Computed values

Task: estimate the r2SCAN result for a neutral missing Cd atom (v_Cd) (site 1 of 2) in Zn₂CdSe₃ (space group #156) (48-atom supercell) (remark: doubtful).
Answer: total magnetization of the cell 0.172 μB and highest spin moment of any atom 0.020 μB

Q: What does PBEsol give for Bi₂RbCsF₈ (space group #10)?
A: The bulk modulus B is 48 GPa.

Q: What does PBE give for ScLaSi (space group #139)?
A: The atomic volume is 25.3 A^3/atom.

Task: estimate the r2SCAN result for Sr incorporated on the Y sublattice (Sr_Y) in Ga₅CoY (space group #123) (substituted fraction x = 1/4).
Answer: DOS within ~0.4 eV of E_F 0.317 states/eV per atom

Task: estimate the LDA result for a neutral Hf vacancy in HfMoCN (space group P3m1) (36-atom cell, from the pure elements).
Answer: energy of formation 3.34 eV

Q: What does HSE06@PBE give for a nanosheet of In₂SeS (space group #156) (2 layers thick)?
A: The ionization energy is 6.20 eV.

Task: estimate the PBE0@PBE result for the Al₄N₃F₃(100) surface (space group #5) (d_slab = 4.1 Å).
Answer: electron affinity 3.26 eV

Task: estimate the LDA result for NaK₂Sb (space group #186).
Answer: atomic volume 36.0 A^3/atom

Q: What does PET-MAD-S 1.6 (machine-learned potential) give for the (11-20) surface of MgZnSe2 (space group P3m1) (6.2 Å film)?
A: The E_surf is 0.46 J/m^2.

Task: estimate the LDA result for a (110) slab of Nb (niobium metal) (d_slab = 14.0 Å).
Answer: DOS within ~0.2 eV of E_F 1.427 states/eV per atom

Task: estimate the PET-OMat-S (machine-learned potential) result for a neutral Mo-on-Se antisite defect (Mo_Se) (site 1 of 3) in MoNbSSe₃ (space group #156) (relative to the pure elements, supercell of 24 atoms) (remark: doubtful: it includes the strain energy of another functional's geometry).
Answer: energy of formation 4.02 eV

Task: estimate the SevenNet-0 (machine-learned potential) result for Nb₂CuKO₆ (space group #155) (remark: doubtful: the cell and its end members may not have kept one structure).
Answer: ΔE_mix vs. R3̄c CuNbO₃ and R3̄c KNbO₃ 68.56 meV per atom